monoclinic hafnium(IV) oxide, Cu interstitial adjacent to a Ba dopant on a Hf site, charge +1, spin 1, about C1 symmetry, nucleus: O with 2 Hf at 2.01 to 2.05 Å, 1 O at 2.04 Å and 1 Ba at 2.44 Å, 3.82 Å from the atom with the most spin
functional: r2SCAN on HSE06 geometries
quadrupolar coupling constant χ of oxygen-17: -6.26 MHz
Voronoi atomic spin population ρ: 0.430 electrons

alpha-Al2O3 (space group R-3c), Hf on Al's site next to a vacancy of Al, charge +1, spin 3/2, about C1 symmetry, nucleus: O with 4 Al at 1.88 to 2.05 Å, 5.12 Å from the atom with the most spin
functional: r2SCAN on HSE06 geometries
remark: the ground state is unsure
quadrupolar coupling constant χ of oxygen-17: -1.72 MHz
Voronoi atomic spin population ρ: 0.210 electrons